Simulation summary

With r²SCAN, we obtain for Zn$_4$Ti$_3$Ge$_3$O$_{16}$ (0 1 1) [P1, triclinic] a surface energy γ of 1.15 J/m2.
Calculations on chalcopyrite copper gallium ditelluride with HSEsol yield a magnetic moment per atom of 0.00 μ_B/atom.
With r2SCANh, we obtain for Ga$_{32}$As$_8$P$_{23}$N [P$\bar{4}$2m, tetragonal] a calculated bandgap energy of 1.61 eV.
With r²SCAN, we obtain for Ti$_4$Ta$_3$Hg$_2$B$_{12}$ [P$\bar{3}$m1, trigonal] a formation energy from the elements of -0.82 eV per atom.
Calculations on interstitial Na in Na2SiO3 [Cmc21] with r²SCAN yield a Na binding energy (one added atom) of -2.65 eV, an intercalation voltage for one added Na atom of -2.65 V, a volume change on inserting one Na atom of 21.0 Å³ and a Δμ$_{tot}$ of the cell upon incorporation of a single Na atom of 0.00 μ_B.
With r²SCAN, we obtain for a neutral N vacancy in Cs3Mo2N5 [I41] (N-rich) a defect formation energy of 1.92 eV.
Calculations on SrSc$_2$Sn$_2$Se [Pmmn, orthorhombic] with r2SCAN+rVV10 yield a magnetic moment per atom of 0.00 μ_B/atom.
With GGA-PBEsol, we obtain for ZrCoSi [P-62m] a formation energy from the elements of -0.86 eV per atom.
With r²SCAN, we obtain for Ti$_2$AlB$_6$ [P6/mmm, hexagonal] a volume per atom of 8.5 Å^3/atom.
With r2SCAN+rVV10, we obtain for the (113) surface of KLa4InTe4 [P2/m] a work function Φ of 3.29 eV.
Calculations on Sc20O19 [I4/m] with r2SCAN+rVV10 yield a shear modulus G of 109 GPa and a Young's modulus (Y) of 273 GPa.
Calculations on Ti$_{21}$W$_2$O$_{48}$ [Pmm2, orthorhombic] with r2SCAN+U yield a D$_{calc}$ of 4.68 g/cc and an energy above the convex hull of competing phases of 48 meV atom⁻¹.
Calculations on Mn3Si2O(PO4)6 [R-3c] with r2SCAN+U yield a shear modulus G of 56 GPa and a Young's modulus (Y) of 131 GPa.
Calculations on LaY$_3$Hf$_3$N$_8$ [Cmc2$_1$, orthorhombic] with TASK yield a calculated offset of the lowest direct gap above the band gap from the TASK meta-GGA of 0.32 eV.
Calculations on interstitial H in chalcopyrite LiGaTe2 [I-42d] with r2SCAN, against HSE06's band edges yield a defect donor level below the conduction band edge of 1.37 eV, an acceptor transition level relative to the valence band maximum of 1.16 eV, a deepest defect energy level (above the VBM or below the CBM, whichever is closer) of 1.16 eV and a ΔE$_{form}$(H_i, q = +1) at the VBM of 0.85 eV.
Calculations on Ni3GaB2 [C2/m] with r²SCAN yield a B$_0$ of 223 GPa.